Q: What does HSE06 + SOC give for the interface of InP with AlAs₀.₂₅P₀.₃₁₂₅Sb₀.₄₃₇₅ on InP(001) (remark: the electron barrier from the first layer into the second and hole barrier from the first layer into the second missed their lab checks)?
A: The electron barrier from the first layer into the second is 0.449 eV.

Task: estimate the r²SCAN result for Sr on La's site next to a vacancy of Al in rhombohedral LaAlO3 (space group R-3c) (remark: the host may rearrange around Sr_La–v_Al(0); a level of Sr_La–v_Al may be missing).
Answer: metastable transition level above valence band (0/-1) 0.58 eV

Q: What does r²SCAN + SOC give for trigonal mercury telluride (space group P3₂21) (remark: The undoped crystal's own electrons and holes change the coefficient by 10 μV/K or more up to 10¹⁸ per cm³ at 600 K and up to 10¹⁹ at 900 K, and the second set's often at heavier doping and lower temperature too. Those values, of which some even have their sign reversed, hang on the gap, and on giving electrons and holes the same relaxation time. r2SCAN usually makes a gap too narrow. HSE06 gives these bands a gap of 0.89 eV)?
A: The undoped conductivity over relaxation time (300 K) is 7.3e-06 ×10¹⁸ per Ω m s.

Task: estimate the r²SCAN result for the 193Ir Mössbauer spectrum of Y2IrSi3 (space group Fmmm).
Answer: quadrupole splitting (Ir) 5.54 mm/s, field gradient Vzz (Ir) 35.9 ×10²¹ V/m² and field gradient's asymmetry (Ir) 0.08

Task: estimate the r²SCAN shifted to the HSE06 gap result for LiN3 (space group C2/m).
Answer: Abbe number 31

Task: estimate the r²SCAN with HSE06 band edges result for the point defect Vac_Bi in tetragonal scheelite bismuth vanadate.
Answer: unpaired electrons (charge +1) 2

Task: estimate the r²SCAN + SOC result for positive charge carriers (holes) in monoclinic In₃S₅Tl (space group C2/m).
Answer: highest power factor over relaxation time (600 K) 22 ×10¹⁰ W/(m K² s) and highest power factor over relaxation time (900 K) 35 ×10¹⁰ W/(m K² s)

Q: What does r²SCAN + SOC give for n-type carriers in hexagonal Sb₂Te (remark: The undoped crystal's own electrons and holes change the coefficient by 10 μV/K or more up to 10¹⁹ per cm³ at 300 K, up to 10²⁰ at 600 K and up to 10²⁰ at 900 K, and the second set's often at heavier doping and lower temperature too. Those values, of which some even have their sign reversed, hang on the gap, and on giving electrons and holes the same relaxation time. r2SCAN can close a real gap)?
A: The Seebeck coefficient at 600 K (doping 1e+18 per cm³) is 3 μV/K and the Seebeck coefficient at 600 K (doping 1e+19 per cm³) is -20 μV/K.

Task: estimate the HSE result for the Cl_O–Hf_Al complex in α-alumina (space group R-3c) (remark: the host may rearrange around Cl_O–Hf_Al(-2)).
Answer: net spin moment (charge -2) 0 μB

Q: What does r²SCAN + SOC give for tetragonal Co₅Sc₄Zr (space group P4/mmm)?
A: The magnetic anisotropy constant is 0.033 MJ/m³ and the magnetic anisotropy energy is 0.0064 meV per magnetic atom.

Q: What does HSE give for MnAlO4 (space group I41md)?
A: The sizes of the largest moments within atomic spheres (Mn) is 2.71 μB and the sizes of the largest moments within atomic spheres (O) is 0.57 μB.

Task: estimate the HSE result for the point defect Sb_Se in triclinic Mo₂RuSe₄ (space group P-1) (Wyckoff 2i, at 0.12 0.28 0.88 in direct coordinates).
Answer: transition level above valence band (0/-1) 0.34 eV and transition level below conduction band (0/-1) 0.57 eV